Calculated properties

## Sr7Ge6 (Pnma)
DFT (r2SCAN) results
elastic constant C44: 33.2 GPa
elastic constant C55: 28.8 GPa
elastic constant C66: 28.2 GPa

## orthorhombic Al5GaFe6 (Cmmm)
DFT (r2SCAN) results
elastic constant C11: 206 GPa
elastic constant C12: 151 GPa
elastic constant C13: 81.3 GPa
elastic constant C22: 206 GPa
elastic constant C23: 81.0 GPa
elastic constant C33: 230 GPa

## Ba3In4Al2 (C2/m)
DFT (r2SCAN) results
elastic constant C44: 24.5 GPa
elastic constant C55: 25.6 GPa
elastic constant C66: 23.0 GPa
elastic constant C15: -5.2 GPa
elastic constant C25: -5.6 GPa
elastic constant C35: -7.5 GPa

## triclinic Mo2CuYO8 (P1)
DFT (r2SCAN) results
elastic constant C24: 9.3 GPa
elastic constant C25: 16.6 GPa
elastic constant C26: -28.9 GPa
elastic constant C34: 6.5 GPa
elastic constant C35: -17.3 GPa
elastic constant C36: -18.7 GPa